Calculated properties

crystal & symmetry & case & theory & result \\
\hline
Al2RhIr(1 1 0) slab & Fm-3m & thickness t = 4.2 Å & DFT-r2SCAN & average nearest-neighbor distance 2.542 Å; slab thickness d between the centres of the outermost atoms 2.140 Å; shortest interatomic contact 2.533 Å \\
ZrMgSb & - & (001)-oriented film, about 7 Å thick, orientation given in the ordered crystal's axes, with yttrium in place of the outermost magnesium & DFT-PBEsol & average nearest-neighbor distance 3.068 Å; vertical distance between the top and bottom atoms 5.316 Å; nearest-neighbour separation between a substitutional atom and the host film 3.088 Å \\
CuBaSi(11-20) slab & P-6m2 & thickness t = 10.3 Å & DFT-r2SCAN & average nearest-neighbor distance 2.647 Å; slab thickness d between the centres of the outermost atoms 8.682 Å; shortest interatomic contact 2.271 Å \\
CaIn2SnBi2 & Pmc21 & (110) surface, 4.2 Å film & DFT-PBEsol & average nearest-neighbor distance 3.041 Å; slab thickness d between the centres of the outermost atoms 3.089 Å; shortest interatomic contact 2.995 Å \\
W3B2(1 0 1) slab & P4/mbm & thickness t = 8.4 Å & DFT-r2SCAN & average nearest-neighbor distance 2.141 Å; slab thickness d between the centres of the outermost atoms 7.479 Å; shortest interatomic contact 1.836 Å \\
Ag2SeO4(0 0 1) slab & Fddd & thickness t = 6.3 Å & DFT-HSE06 & average nearest-neighbor distance 1.855 Å; slab thickness d between the centres of the outermost atoms 5.119 Å; shortest interatomic contact 1.644 Å \\
AlTa(1 0 1) slab & I41/amd & thickness t = 10.7 Å & DFT-r2SCAN & average nearest-neighbor distance 2.741 Å; slab thickness d between the centres of the outermost atoms 9.510 Å; shortest interatomic contact 2.700 Å \\
Ru2MoNb3(1 1 0) slab & P4/mmm & thickness t = 6.7 Å & DFT-r2SCAN & average nearest-neighbor distance 2.677 Å; slab thickness d between the centres of the outermost atoms 4.565 Å; shortest interatomic contact 2.573 Å \\
Rb3Cd2Cl7 & I4/mmm & (001) surface, 13.1 Å film & DFT-HSE06 & average nearest-neighbor distance 2.823 Å; slab thickness d between the centres of the outermost atoms 10.40 Å; shortest interatomic contact 2.542 Å \\
Hg5Mn2(1 0 0) slab & P4/mbm & thickness t = 4.9 Å & DFT-r2SCAN & average nearest-neighbor distance 2.831 Å; slab thickness d between the centres of the outermost atoms 4.661 Å; shortest interatomic contact 2.795 Å \\
MnMgP(1 0 0) slab & P4/nmm & thickness t = 3.7 Å & DFT-r2SCAN & average nearest-neighbor distance 2.457 Å; slab thickness d between the centres of the outermost atoms 2.334 Å; shortest interatomic contact 2.400 Å \\
Mg4CuIn & C2/c & (100) surface, 7.6 Å film & DFT-r2SCAN & average nearest-neighbor distance 2.755 Å; slab thickness d between the centres of the outermost atoms 6.037 Å; shortest interatomic contact 2.631 Å \\